Simulation summary

compound, case, functional, remark, result
Co(cyclo[C(CHCH3)CHCHCHCH]) adsorbed on Co/Si-terminated CoSi2(110), -, rev-vdW-DF2, the surface itself rearranges, shortest bond from adsorbate Co to surface Si 2.22 Å; shortest bond from adsorbate Co to surface Co 2.52 Å; shortest bond from adsorbate C to surface Co 2.25 Å; shortest bond from adsorbate C to surface Si 1.92 Å; longest C-C bond length within the adsorbate 1.54 Å; longest Co-C bond length within the adsorbate 2.11 Å
CoCl adsorbed on Co/Si-terminated CoSi(100) precovered with 8.5 Cl per nm², 1.17 nm² cell, rev-vdW-DF2, "the surface itself rearranges; the layer rearranges into a higher form than its reference, and a lower one may exist; an adsorbed state may be short-lived", shortest bond from adsorbate Co to surface Si 2.26 Å; shortest bond from adsorbate Co to surface Co 2.56 Å; Co-Cl bond length within the adsorbate 2.12 Å